Calculated properties

## SiC3 [P-4m2]
LDA results
remark: doubtful: the cell and its end members may not have kept one structure
mixing enthalpy (reference states: Si and C, both in space group Fd-3m): 393.0 meV/atom